Q: What does PET-OMat-S (machine-learned potential) give for V3Ni (space group Pm-3n)?
A: The ΔH_f is -0.16 eV per atom.

Task: estimate the PBE+U result for KSc2CrF10 (space group Pmma).
Answer: cell volume per atom 14.1 Å³/atom

Q: What does revPBE give for Al2 Ga1 In1 N4 (space group P-42m)?
A: The cell volume per atom is 12.3 Å³/atom.

Task: estimate the vdW-DF-C09 result for Mo3 Nb1 S8 (space group Pmm2).
Answer: cell volume per atom 17.5 Å³/atom